r²SCAN+rVV10 gives Sn substituting for Bi in a sheet of NiBi2F8 (1 in 6) (remark: not the ground state) a calculated widest gap near the Fermi level of 1.248 eV and a calculated gap between filled and empty levels of 1.046 eV.
HISS gives CuScY [P31m, no. 157] a density of states within about 0.4 eV of the Fermi level of 0.433 states/eV per atom.
DD-PBE0 gives CdMg3O8Sn2 [Imm2, no. 44] a calculated widest gap near the Fermi level of 4.723 eV and a calculated gap between filled and empty levels of 4.723 eV.
HSE gives CSc4Se3 [Cmmm, no. 65] a density of states within about 0.4 eV of the Fermi level of 0.267 states/eV per atom, a shear modulus (Hill average) of 68.27 GPa, a Young's modulus (Hill average) of 166.7 GPa, a Poisson's ratio (Hill average) of 0.221, a longitudinal speed of sound in a polycrystal of 6.261 km/s and a transverse speed of sound in a polycrystal of 3.749 km/s.